Computed values

α-cristobalite SiO2(101) surface with 4.9 single silanol groups per nm², band of the O-H stretch of weakly hydrogen-bonded OH bonded to Al and Si (one mode per cell) at the reacting site after the step O-SiMe3* + AlMe2(OiPr) → O-AlMe(OiPr)* + SiMe4 (earlier: SiMe3(NMe2) binds at O-H and loses NMe2 as HNMe2), 1.6 nm² cell by PBEsol (remark: not checked against measurements; the product may have lower forms) → infrared band strength per cell for out-of-plane polarisation 0.3 km/mol
Si(110), with one H on each top Si atom, band of the rock of CH3 bonded to Si (the 3rd highest in wavenumber of 3 such; one mode per cell) at the reacting site after the step Si-H* + SiMe3(NMe2) → Si-SiMe3* + HNMe2, 1.3 nm² cell by rev-vdW-DF2 (remark: not checked against measurements; the product may have lower forms) → infrared band strength per cell for out-of-plane polarisation 0.0 km/mol